compound, symmetry, functional, remark, total magnetic moment per atom [Bohr magnetons per atom]
Na3AlF6, R-3, r2SCAN, -, 0.00
LuLa3BaSi3O13, "P6_3, No. 173", r2SCAN, -, 0.00
PrW2Si2C, P4/mmm, r2SCAN, 4f moments left out, 0.00
thortveitite-type Sc2Ge2O7, -, r2SCAN, -, 0.00